At the r2SCAN+rVV10 level, AuRuTe4 [P2/m] shows a computed band gap of 0.00 eV.